Formula & Space group & System & Functional & Remark & Result \\
\hline
trigonal PbSi$_2$CGe$_2$ & No. 156 & - & GGA-PBEsol & doubtful: the cells may differ in a second way, such as a distortion that only some of them made, so their differences needn't come from the stated change & density of states within about 0.2 eV of the Fermi energy 0.325 states/eV per atom \\
orthorhombic TiIrSi$_2$ & No. 26 & - & DFT-LDA & doubtful: the average over energy may be far from the value at the Fermi level itself, and can even change the other way & density of states within about 0.2 eV of the Fermi energy 0.604 states/eV per atom \\
tetragonal AuZn$_2$ & No. 139 & under uniaxial strain of +1.5% in the [110] direction & LAK & - & density of states within about 0.2 eV of the Fermi energy 0.244 states/eV per atom; ⟨v$_F$⟩ 12.68 10⁵ m/s \\
trigonal Zr$_3$Se$_5$Te & No. 156 & - & DFT-LDA & doubtful & density of states within about 0.2 eV of the Fermi energy 0.135 states/eV per atom \\
trigonal ordered AgGaSe$_{1.5}$Te$_{0.5}$ & No. 156 & - & PBE+D3(BJ) & - & density of states within about 0.2 eV of the Fermi energy 0.470 states/eV per atom \\
Cu3Au-type PdAu$_3$ & - & - & DFT-LDA & doubtful & density of states within about 0.2 eV of the Fermi energy 0.311 states/eV per atom \\
hexagonal MoReS$_4$ & No. 187 & - & PBE+D3(BJ) & - & density of states within about 0.2 eV of the Fermi energy 0.559 states/eV per atom \\
TaNb2C3 & Immm & -2.4% biaxial strain in the (100) plane & PW91 & - & density of states within about 0.2 eV of the Fermi energy 0.331 states/eV per atom \\
orthorhombic Al$_2$NAs & No. 31 & uniaxially strained by +2% along [100], zero transverse strain & GGA-PBE & - & density of states within about 0.2 eV of the Fermi energy 0.071 states/eV per atom \\
tetragonal CeRhCd$_2$In$_3$ & No. 115 & - & DFT-LDA & - & density of states within about 0.2 eV of the Fermi energy 1.214 states/eV per atom; spin polarization around the Fermi energy 53.93 %; max. atomic spin moment m$_s$ 0.585 μB \\
orthorhombic FeCoSeTe & No. 25 & - & RPBE & - & density of states within about 0.2 eV of the Fermi energy 0.524 states/eV per atom; ⟨v$_F$⟩ 3.308 10⁵ m/s \\
monoclinic Sr$_2$Pd$_2$In & No. 15 & under uniaxial strain of -0.8% in the [001] direction & r²SCAN & - & density of states within about 0.2 eV of the Fermi energy 0.369 states/eV per atom \\
monoclinic IrNi$_3$Si$_4$ & No. 6 & biaxially strained by -0.75% in the (010) plane & r²SCAN & - & density of states within about 0.2 eV of the Fermi energy 0.256 states/eV per atom; elastic strain energy 0.770 meV/atom; mean in-plane stress σ$_∥$ (positive = tensile) -1.508 GPa \\
hexagonal TaMoTe$_4$ & No. 187 & - & r2SCAN+rVV10 & - & density of states within about 0.2 eV of the Fermi energy 0.494 states/eV per atom \\
orthorhombic ScB$_3$N$_4$ & No. 25 & in the unit cell of AlB$_3$N$_4$ & DFT-LDA & - & density of states within about 0.2 eV of the Fermi energy 0.203 states/eV per atom \\
rhombohedral ReSSe & No. 160 & - & PBE+D3(BJ) & - & density of states within about 0.2 eV of the Fermi energy 0.689 states/eV per atom; ⟨v$_F$⟩ 3.519 10⁵ m/s \\
SbNbP2Cl2 & P-6m2 & at 1 GPa & PBE+D3(BJ) & - & density of states within about 0.2 eV of the Fermi energy 0.501 states/eV per atom \\
rhombohedral ZrVN$_2$ & No. 166 & in the unit cell of ZrTiN$_2$ & WC & - & density of states within about 0.2 eV of the Fermi energy 0.524 states/eV per atom; ⟨v$_F$⟩ 4.426 10⁵ m/s \\
MoMn & Cmmm & - & GGA-PBE & - & density of states within about 0.2 eV of the Fermi energy 0.983 states/eV per atom; ⟨v$_F$⟩ 4.246 10⁵ m/s; spin polarization around the Fermi energy 39.29 %; max. atomic spin moment m$_s$ 1.643 μB \\
rhombohedral LiAu & No. 166 & - & SCAN & - & density of states within about 0.2 eV of the Fermi energy 0.282 states/eV per atom; ⟨v$_F$⟩ 10.45 10⁵ m/s \\
monoclinic Ge$_2$SiC & No. 8 & - & r²SCAN & doubtful: the k-mesh, or the interpolation on it, may be too coarse & density of states within about 0.2 eV of the Fermi energy 0.335 states/eV per atom \\
cubic BaSrFeBiO$_6$ & No. 216 & biaxially strained by +3.6% in the (001) plane & GGA-PBEsol & not the ground state; doubtful & density of states within about 0.2 eV of the Fermi energy 0.081 states/eV per atom; spin polarization around the Fermi energy -38.56 %; elastic strain energy 27.62 meV/atom \\
cubic AuSn$_2$ & No. 225 & - & r²SCAN & - & density of states within about 0.2 eV of the Fermi energy 0.522 states/eV per atom \\
hexagonal TiB$_2$ & - & - & DFT-LDA & - & density of states within about 0.2 eV of the Fermi energy 0.123 states/eV per atom \\